With ωB97X-D3(BJ), we obtain for the gas-phase protolysis NiCp(NO) + HCOOH → Ni(HCOO)(NO) + CpH (remark: spin-contaminated) a S(TS) − S(separated reactants) at 298 K and 1 bar on the singlet spin surface of -141.9 J/(mol K) and a zero-point energy of the singlet transition state relative to the separated reactants of -15.0 kJ mol⁻¹. With ωB97X-D3(BJ), we obtain for the gas-phase protolysis Ir(OH)3F3 + H2O → Ir(OH)4F2 + HF a ΔS‡(298 K, 1 bar), quartet surface, from separated reactants of -137.1 J/(mol K) and a ΔZPE‡, quartet, vs. separated reactants of 2.6 kJ mol⁻¹. With ωB97X-D3(BJ), we obtain for the gas-phase protolysis Sc(Me-amd)Cp2 + CH3OH → Sc(Me-amd)(CH3O)Cp + CpH (Me-amd: N,N'-dimethylacetamidinate) a S(TS) − S(separated reactants) at 298 K and 1 bar on the singlet spin surface of -178.5 J/(mol K) and a zero-point energy of the singlet transition state relative to the separated reactants of -9.7 kJ mol⁻¹. With ωB97X-D3(BJ), we obtain for the protonolysis reaction AlH(CH3)(OH)(g) + H2O(g) → AlH(OH)2(g) + CH4(g) a S(TS) − S(separated reactants) at 298 K and 1 bar on the singlet spin surface of -149.3 J/(mol K) and a zero-point energy of the singlet transition state relative to the separated reactants of 0.5 kJ mol⁻¹. Calculations on the gas-phase protolysis SiH(N(CH3)2)(NH2)2 + NH3 → Si(N(CH3)2)(NH2)3 + H2 with ωB97X-D3(BJ) yield a S(TS) − S(separated reactants) at 298 K and 1 bar on the singlet spin surface of -168.8 J/(mol K) and a zero-point energy of the singlet transition state relative to the separated reactants of -1.3 kJ mol⁻¹. Calculations on the gas-phase abstraction Cu(P(CH3)3)(acac) + CH3 → Cu(CH3C(O)CHC(CH2)O)(P(CH3)3) + CH4 (acac: acetylacetonate) with ωB97X-D3(BJ) yield an activation entropy at 298 K and 1 bar relative to the separated reactants on the doublet surface of -130.8 J/(mol K) and a zero-point energy correction to the activation enthalpy from separated reactants (doublet pathway) of -2.7 kJ mol⁻¹. With ωB97X-D3(BJ), we obtain for the gas-phase protolysis SiBr4 + CH3CH2OH → SiBr3OCH2CH3 + HBr a S(TS) − S(separated reactants) at 298 K and 1 bar on the singlet spin surface of -171.1 J/(mol K) and a zero-point energy of the singlet transition state relative to the separated reactants of -0.1 kJ mol⁻¹. With ωB97X-D3(BJ), we obtain for the gas-phase ligand-exchange reaction Ti(CH3CH(CH3)O)4 + SiH2Cl2 → Ti(CH3CH(CH3)O)3Cl + SiH2ClOCH(CH3)2 a S(TS) − S(separated reactants) at 298 K and 1 bar on the singlet spin surface of -209.8 J/(mol K) and a zero-point energy of the singlet transition state relative to the separated reactants of 8.1 kJ mol⁻¹. Calculations on the gas-phase addition VOCl3 + Si2H6 → V(SiH3O)(SiH3)Cl3 with ωB97X-D3(BJ) yield a S(TS) − S(separated reactants) at 298 K and 1 bar on the singlet spin surface of -178.1 J/(mol K) and a zero-point energy of the singlet transition state relative to the separated reactants of 8.6 kJ mol⁻¹. Calculations on the bimolecular gas-phase addition step GeH4 + WO2Cl2 → W(GeH3O)(OH)Cl2 with ωB97X-D3(BJ) yield a S(TS) − S(separated reactants) at 298 K and 1 bar on the singlet spin surface of -145.1 J/(mol K) and a zero-point energy of the singlet transition state relative to the separated reactants of 2.3 kJ mol⁻¹. Calculations on gas-phase silyl group transfer between IrCl3 and SiHCl3 producing Ir(SiCl3)Cl2 and HCl with ωB97X-D3(BJ) yield a standard entropy of activation at 298 K (p° = 1 bar) on the triplet surface with respect to infinitely separated reactants of -168.5 J/(mol K) and a zero-point component of ΔH‡ for the S = 1 pathway vs. separated reactants of -6.5 kJ mol⁻¹. Calculations on the protolytic ligand substitution of MoF5(g) with (CH3)3CNH2(g) that produces Mo((CH3)3CNH)F4(g) and releases HF(g) with ωB97X-D3(BJ) yield an activation entropy at 298 K and 1 bar relative to the separated reactants on the doublet surface of -190.4 J/(mol K) and a zero-point energy correction to the activation enthalpy from separated reactants (doublet pathway) of -0.3 kJ mol⁻¹. Calculations on the gas-phase protolysis Ta(NH2)3I2 + NH3 → Ta(NH2)4I + HI with ωB97X-D3(BJ) yield a S(TS) − S(separated reactants) at 298 K and 1 bar on the singlet spin surface of -149.0 J/(mol K) and a zero-point energy of the singlet transition state relative to the separated reactants of -4.5 kJ mol⁻¹. With ωB97X-D3(BJ), we obtain for the protonolysis reaction Ta(CH3O)2(CH3)Cl2(g) + CH3OH(g) → Ta(CH3O)3Cl2(g) + CH4(g) a S(TS) − S(separated reactants) at 298 K and 1 bar on the singlet spin surface of -177.8 J/(mol K) and a zero-point energy of the singlet transition state relative to the separated reactants of -3.0 kJ mol⁻¹. Calculations on the exchange reaction BH2Br(g) + SiH4(g) → BH3(g) + SiH3Br(g) with ωB97X-D3(BJ) yield a S(TS) − S(separated reactants) at 298 K and 1 bar on the singlet spin surface of -138.0 J/(mol K) and a zero-point energy of the singlet transition state relative to the separated reactants of 14.3 kJ mol⁻¹. Calculations on the protonolysis reaction SiBr4(g) + CH3SH(g) → SiBr3SCH3(g) + HBr(g) with ωB97X-D3(BJ) yield a S(TS) − S(separated reactants) at 298 K and 1 bar on the singlet spin surface of -159.0 J/(mol K) and a zero-point energy of the singlet transition state relative to the separated reactants of -1.2 kJ mol⁻¹.